Simulation summary

Formula & Symmetry & experiment & Method & Result \\
\hline
SnMoSiO7 & P1 & - & r2SCANh & calculated least direct gap 3.91 eV; calculated band gap with spin-orbit coupling 3.88 eV; density 4.75 g/cm³; energy above competing phases 87 meV/atom \\
KAsF6 (potassium hexafluoroarsenate) & R-3 & - & HSE06 & calculated least direct gap 8.53 eV; density 2.52 g/cm³; energy above competing phases -235 meV/atom \\
PbSCl & C2/m & - & HSE06 & calculated least direct gap 2.20 eV \\
MgCdB2O5 & P1 & - & HSE06 & calculated least direct gap 4.65 eV \\
monoclinic NO2 & P21/c & - & r2SCAN+D4 & calculated least direct gap 2.83 eV \\
HfO2 (hafnium oxide) & C2/c & HfO2 (phase not stated): smallest direct gap 5.9 eV, density 10.2 g/cm³ & HSE06 & calculated least direct gap 6.07 eV; density 10.15 g/cm³ \\
MoSeBr & F-43m & - & HSE06+D3 & calculated least direct gap 1.78 eV; density 6.83 g/cm³; energy above competing phases 20 meV/atom \\
Na2CdSnSe4 & I-4 & - & r2SCAN+rVV10 & calculated least direct gap 1.78 eV \\
ilmenite magnesium metastannate & - & - & HSE06 & calculated least direct gap 4.73 eV \\
KBiF6 & R-3 & - & PBE0 & calculated least direct gap 6.65 eV; density 3.00 g/cm³; energy above competing phases -79 meV/atom \\
MgBe4CdAs4 & R-3m & - & HSE06 & calculated least direct gap 0.71 eV; density 4.38 g/cm³ \\
K2TlAc3Se6 & I4_1/amd & - & r2SCAN+rVV10 & calculated least direct gap 2.24 eV \\